With r2SCAN, we obtain for a (100)-oriented Hf2SiN4 surface in Fd-3m, no. 227 a work function of 4.7 eV.
With r2SCAN, we obtain for a (10-12)-oriented AlCu2Yb surface in P63/mmc, no. 194 a work function of 3.6 eV.
Calculations on a (11-26)-oriented Zn4Au3Rb3 surface in P-3m1, no. 164 with r2SCAN yield a work function of 2.6 eV.
With r2SCAN, we obtain for the (111) surface of Cu3Zn in Pm-3m a work function of 4.9 eV.
Calculations on a (01-18)-oriented Hf6AlN4 surface in R-3m, no. 166 with PBEsol yield a work function of 3.4 eV.
With r2SCAN+rVV10, we obtain for a (10-10)-oriented Zr3ScTe4 surface in P-3m1, no. 164 a work function of 3.7 eV.
With r2SCAN, we obtain for the (210) surface of Li2PdSn in F-43m a work function of 3.7 eV.
With r2SCAN, we obtain for the (11-21) surface of OsBe in P-6m2 a work function of 4.9 eV.
Calculations on the (30-31) surface of KAu5 in P6/mmm with r2SCAN yield a work function of 4.1 eV.
With r2SCAN+rVV10, we obtain for the (210) surface of Ca2AlGeO6 in Fm-3m a work function of 5.2 eV.
With r2SCAN, we obtain for a (0001)-oriented Zn3Ag surface in P63/mmc, no. 194 a work function of 4.6 eV.
With r2SCAN+rVV10, we obtain for a (21-32)-oriented Bi3Pb4 surface in P63/m, no. 176 a work function of 4.0 eV.